tetragonal Ag1 Cu1 Hg1 Se4 Sn1 (#82)
functional: r2SCANh
computed smallest direct gap: 0.33 eV
density: 6.38 g cm⁻³
energy above the convex hull of competing phases: -3 meV per atom

Sc3Rh4Cu (P4/mmm)
functional: DFT-r2SCAN
formation energy from the elements: -0.81 eV atom⁻¹